- Ru3Ga2Al (Cmmm, orthorhombic): r2SCAN+SOC (remark: doubtful: it includes the strain energy of another functional's geometry) heat of formation -0.46 eV per atom
- MgNi2IrO6 (R3), Pt substituting for Ni (site 1 of 2), 1 in 8: GAM (remark: doubtful: the moment doesn't fit the electron count, so bands are partly filled on this k-mesh) total spin magnetic moment of the cell 11.7 μ_B, maximum spin magnetic moment on a single atom 1.165 μ_B